Relaxed structures from a DFT study of Si3Ge (P-4m2) with N on 3.12% of the Ge sites (3.8×10²⁰ cm⁻³); ordered alloy, periodic array of neutral dopants, at the undoped r2SCAN lattice

They can include metastable forms, forms that only their symmetry keeps from distorting, and reference structures, such as a clean host or a free molecule. Many lattices were held, and may come from another functional.

A doped cell (31 Ge, 1 N and 96 Si atoms, net moment 1 μB), relaxed in r2SCAN on the undoped crystal's lattice:
128
Lattice="7.7711 7.7711 10.9852 7.7711 -7.7711 -10.9852 -7.7711 7.7711 -10.9852" pbc="T T T"
Si 1.935 -0.012 -17.904
Ge 0 3.874 -16.491
Si 3.88 -1.93 -15.088
Si 0 1.937 -15.08
Si 3.886 1.949 -15.079
Si 1.943 -1.94 -13.735
Si -1.943 1.944 -13.734
Si 1.943 1.944 -13.734
Si -1.957 5.829 -13.726
Si 1.957 5.829 -13.726
Si 5.831 -3.842 -12.415
Si 1.944 0.002 -12.389
Si 5.83 0.024 -12.393
Si -1.949 3.885 -12.384
Si 1.949 3.885 -12.384
Si 5.844 3.907 -12.375
Ge 3.896 -3.88 -10.996
Ge 0 0.007 -10.988
Ge 3.889 0.006 -10.989
Ge 7.771 3.85 -10.963
Ge 0 3.892 -10.986
Ge 3.895 3.891 -10.981
Si 7.771 -6.069 -9.952
Si 7.771 -1.981 -9.585
Si 3.888 -1.942 -9.588
Si 0 1.948 -9.583
Si 3.889 1.943 -9.581
Si 7.771 1.903 -9.557
Si -3.911 5.834 -9.58
Si 0 5.835 -9.583
Si 3.911 5.834 -9.58
Si 7.771 5.696 -9.465
Si -1.954 5.843 -8.252
Si 1.954 5.843 -8.252
Si 5.831 -1.966 -8.243
Si 1.944 -1.937 -8.243
Si -1.944 1.947 -8.24
Si 1.944 1.947 -8.24
Si 5.823 1.915 -8.222
Si 9.72 1.915 -8.222
Si 5.817 5.782 -8.196
Si 9.725 5.782 -8.196
Si 5.861 -3.944 -6.953
Si 9.681 -3.944 -6.953
Si 1.941 0.004 -6.894
Si 5.823 -0.031 -6.88
Si 9.719 -0.031 -6.88
Si 5.819 3.84 -6.855
Si 9.723 3.84 -6.855
Si -1.951 3.898 -6.908
Si 1.951 3.898 -6.908
Si -1.946 7.782 -6.904
Si 1.946 7.782 -6.904
Si 5.836 7.759 -6.918
Ge 3.891 -3.881 -5.499
Ge 0 0.017 -5.489
Ge 3.874 -0.007 -5.478
Ge 7.771 -0.012 -5.484
Ge -3.865 3.869 -5.465
Ge 0 3.918 -5.522
Ge 3.865 3.869 -5.465
Ge 7.771 3.862 -5.466
Ge -3.894 7.785 -5.51
Ge 0 7.791 -5.505
Ge 3.894 7.785 -5.51
Ge 7.771 7.766 -5.504
Si 7.771 -1.952 -4.086
Si 3.863 1.921 -4.059
Si 7.771 1.918 -4.063
Si 11.679 1.921 -4.059
Si 0 1.986 -4.118
Si 3.891 5.841 -4.103
Si 7.771 5.826 -4.092
Si 0 5.851 -4.105
Si 0 9.73 -4.096
Si 3.885 9.72 -4.093
Si 3.839 -1.918 -4.035
Si 11.703 -1.918 -4.035
Si -1.947 5.867 -2.767
Si 1.947 5.867 -2.767
Si 5.814 1.932 -2.731
Si 9.728 1.932 -2.731
Si -1.903 1.966 -2.73
Si 1.903 1.966 -2.73
Si 5.828 5.831 -2.75
Si -1.94 9.742 -2.749
Si 1.94 9.742 -2.749
Si 5.752 -0.007 -1.387
Si 9.79 -0.007 -1.387
Si 1.94 3.929 -1.43
Si 5.824 3.888 -1.405
Si 9.718 3.888 -1.405
Si 1.941 7.795 -1.407
Si 5.827 7.773 -1.404
Si 1.927 11.678 -1.39
Si 1.582 0.142 -1.249
Si 13.96 0.142 -1.249
N 0 0.468 -0.35
Ge 3.721 0.01 0.003
Ge 7.771 0.003 -0.007
Ge 11.822 0.01 0.003
Ge 0 3.86 -0.034
Ge 3.875 3.891 -0.011
Ge 7.771 3.892 -0.006
Ge 0 7.745 -0.002
Ge 3.882 7.777 -0.003
Ge 3.876 11.662 0.004
Si 3.884 1.944 1.394
Si 7.771 1.948 1.396
Si 11.658 1.944 1.394
Si 3.883 5.829 1.397
Si 7.771 5.834 1.399
Si 3.882 9.714 1.405
Si 1.876 1.854 2.613
Si 13.666 1.854 2.613
Si 5.826 1.95 2.738
Si 9.716 1.95 2.738
Si 1.94 5.805 2.742
Si 5.827 5.834 2.742
Si 5.825 3.892 4.085
Si 9.717 3.892 4.085
Si 5.83 7.776 4.091
Ge 3.88 3.89 5.486
Ge 7.771 3.898 5.485
Ge 3.897 7.764 5.507
Si 7.771 5.836 6.892
Si 5.922 5.911 8.34
Si 9.62 5.911 8.34

A doped cell (31 Ge, 1 N and 96 Si atoms), relaxed in r2SCAN on the undoped crystal's lattice:
128
Lattice="7.7711 7.7711 10.9852 7.7711 -7.7711 -10.9852 -7.7711 7.7711 -10.9852" pbc="T T T"
Si 1.949 0 -17.887
Ge 0 0 -16.488
Si 3.886 -1.944 -15.077
Si 0 1.94 -15.078
Si 3.886 1.944 -15.077
Si 1.944 -1.942 -13.732
Si 1.944 1.942 -13.732
Si 5.834 -3.887 -12.392
Si 1.943 0 -12.387
Si 5.828 0 -12.387
Si -1.946 3.885 -12.386
Si 1.946 3.885 -12.386
Si 5.834 3.887 -12.392
Ge 3.892 -3.892 -10.985
Ge 0 0 -10.985
Ge 3.885 0 -10.984
Ge -3.892 3.892 -10.985
Ge 0 3.885 -10.987
Ge 3.892 3.892 -10.985
Ge -3.988 7.771 -10.979
Ge 3.988 7.771 -10.979
Si 7.771 -6.117 -9.782
Si 7.771 6.117 -9.782
Si 7.771 -1.991 -9.586
Si 3.885 -1.946 -9.584
Si 0 1.943 -9.583
Si 3.885 1.946 -9.584
Si 7.771 1.991 -9.586
Si -3.887 5.834 -9.579
Si 0 5.828 -9.584
Si 3.887 5.834 -9.579
Si -5.872 5.885 -8.31
Si 5.872 5.885 -8.31
Si -5.872 9.657 -8.31
Si 5.872 9.657 -8.31
Si 5.83 -1.949 -8.243
Si -1.942 1.944 -8.238
Si 1.942 1.944 -8.238
Si 5.83 1.949 -8.243
Si -1.942 5.829 -8.238
Si 1.942 5.829 -8.238
Si -1.942 9.713 -8.238
Si 1.942 9.713 -8.238
Si 5.851 -3.912 -6.932
Si 9.691 -3.912 -6.932
Si 1.94 0 -6.893
Si 5.829 0 -6.893
Si 9.713 0 -6.893
Si -1.944 3.886 -6.894
Si 1.944 3.886 -6.894
Si 5.851 3.912 -6.932
Si 9.691 3.912 -6.932
Si -1.941 7.771 -6.896
Si 1.941 7.771 -6.896
Si 5.822 7.771 -6.902
Ge 3.889 -3.882 -5.493
Ge 7.771 -3.89 -5.501
Ge 11.653 -3.882 -5.493
Ge 0 0 -5.482
Ge 3.881 0 -5.484
Ge 7.771 0 -5.493
Ge 0 3.888 -5.491
Ge 3.889 3.882 -5.493
Ge 7.771 3.89 -5.501
Ge 11.653 3.882 -5.493
Ge -3.883 7.771 -5.495
Ge 0 7.771 -5.493
Ge 3.883 7.771 -5.495
Ge 0 11.654 -5.491
Si 3.859 -1.92 -4.053
Si 7.771 -1.942 -4.092
Si 11.683 -1.92 -4.053
Si 0 1.949 -4.084
Si 3.859 1.92 -4.053
Si 7.771 1.942 -4.092
Si 11.683 1.92 -4.053
Si 0 5.83 -4.09
Si 3.885 5.827 -4.092
Si 7.771 5.831 -4.093
Si 0 9.712 -4.09
Si 3.885 9.715 -4.092
Si 5.822 -1.941 -2.742
Si 9.72 -1.941 -2.742
Si -1.886 1.899 -2.675
Si 1.886 1.899 -2.675
Si 5.822 1.941 -2.742
Si 9.72 1.941 -2.742
Si -1.942 5.829 -2.747
Si 1.942 5.829 -2.747
Si 5.827 5.829 -2.747
Si -1.942 9.713 -2.747
Si 1.942 9.713 -2.747
Si 5.827 9.713 -2.747
Si -1.886 13.644 -2.675
Si 1.886 13.643 -2.675
Si 5.78 0 -1.399
Si 9.762 0 -1.399
Si 1.937 3.884 -1.407
Si 5.825 3.886 -1.401
Si 9.717 3.886 -1.401
Si 1.943 7.771 -1.402
Si 5.828 7.771 -1.402
Si 1.937 11.658 -1.407
Si 1.654 0 -1.203
Si 13.888 0 -1.203
N 0 0 0
Ge 7.771 0 -0.001
Ge 0 3.783 -0.006
Ge 3.879 3.879 0
Ge 7.771 3.886 -0.001
Ge 0 7.771 0.001
Ge 3.886 7.771 0.001
Ge 0 11.76 -0.006
Si 3.884 1.937 1.407
Si 7.771 1.943 1.402
Si 11.658 1.937 1.407
Si 3.886 5.825 1.401
Si 7.771 5.828 1.402
Si 3.886 9.717 1.401
Si 1.941 5.822 2.742
Si 5.829 5.827 2.747
Si 9.713 5.827 2.747
Si 1.941 9.72 2.742
Si 5.827 3.885 4.092
Si 9.715 3.885 4.092
Si 5.831 7.771 4.093
Ge 3.89 7.771 5.501
Si 7.771 5.822 6.902
